Computed values

## cyclic CH(SiI3)CHCHCHCH adsorbed on Si-terminated NbSi2(10-12)
rev-vdW-DF2 results
shortest I–Nb bond length between adsorbate and surface: 3.08 angstrom
shortest C–Si bond length between adsorbate and surface: 1.95 angstrom
shortest C–Nb bond length between adsorbate and surface: 2.55 angstrom
max. I-Si bond length (adsorbate): 2.59 angstrom
Si-C bond length of the adsorbed species: 1.87 angstrom
longest C-C bond length in the adsorbate: 1.56 angstrom